Computed values

- Sb2RuAlO6 (C2/m), at 6 GPa: LDA D(E) averaged from about 0.2 eV below to about 0.2 eV above E_F 0.377 states/eV per atom
- WMoSe3Te (P3m1, no. 156): PBEsol (remark: doubtful: it includes the strain energy of another functional's geometry) formation energy -0.45 eV atom⁻¹
- AuIn3 (C2/m, no. 12), (001)-plane biaxial strain: -2.25%, cell clamped out of plane: PW91 D(E) averaged from about 0.2 eV below to about 0.2 eV above E_F 0.423 states/eV per atom, mean in-plane stress σ_∥ (positive = tensile) -2.009 GPa
- Li5ZrNAs2 (P4/mmm): r²SCAN atomic volume 15.2 Å3/atom